Compound  Symmetry  Case  Method  Remark  Result  experimental value
cubic SnTi₃  Pm3̄m, cubic  -  PBEsol  -  electronic density of states near the Fermi level (within about 0.2 eV) 1.374 states/eV per atom; polycrystalline shear modulus in the Voigt-Reuss-Hill approximation 37.03 GPa; Hill Young's modulus EH 101.1 GPa; elastic stiffness constant C11 134.5 GPa; elastic stiffness constant C12 120.6 GPa; elastic stiffness constant C44 92.66 GPa  -
cubic PdFe₃N  Pm3̄m, cubic  -  BLYP  -  electronic density of states near the Fermi level (within about 0.2 eV) 0.837 states/eV per atom; spin polarization P close to the Fermi level -73.66 %; largest local spin magnetic moment μ_spin 2.515 Bohr magnetons  -
cubic copper  Fm3̄m, cubic  -  vdW-DF-cx  -  electronic density of states near the Fermi level (within about 0.2 eV) 0.296 states/eV per atom; mean Fermi velocity ⟨vF⟩ 11.03 10⁵ m/s; polycrystalline shear modulus in the Voigt-Reuss-Hill approximation 56.19 GPa; Hill Young's modulus EH 150.6 GPa; elastic stiffness constant C11 194.7 GPa; elastic stiffness constant C12 137.3 GPa  shear modulus 44 GPa (fcc), Young's modulus 130 GPa (fcc), C11 168 GPa (single crystal, 300 K), C12 122 GPa (fcc)
WTiO4  Cmmm  +0.5% uniaxial strain along [001]  PBE  -  electronic density of states near the Fermi level (within about 0.2 eV) 0.642 states/eV per atom; strain energy Es 0.206 meV atom⁻¹; uniaxial stress σ (positive in tension) 1.343 GPa  -
Cd2SSe  R-3m  -  PBEsol  doubtful  electronic density of states near the Fermi level (within about 0.2 eV) 0.129 states/eV per atom  -
TiMoSi4  Amm2  +3% biaxial strain in the (001) plane, other dimensions held  PBE  -  electronic density of states near the Fermi level (within about 0.2 eV) 0.712 states/eV per atom; strain energy Es 27.82 meV atom⁻¹; average in-plane stress (tensile positive) 9.627 GPa  -
rhombohedral Y₂CN  R3̄m, rhombohedral  -  r2SCAN  -  electronic density of states near the Fermi level (within about 0.2 eV) 0.652 states/eV per atom; mean Fermi velocity ⟨vF⟩ 3.680 10⁵ m/s  -
tetragonal Ni₃PtFe₄  I4/mmm, tetragonal  keeping the Fe₄CoNi₃ lattice  PW91  -  electronic density of states near the Fermi level (within about 0.2 eV) 0.683 states/eV per atom; spin polarization P close to the Fermi level -8.49 %; largest local spin magnetic moment μ_spin 2.497 Bohr magnetons  -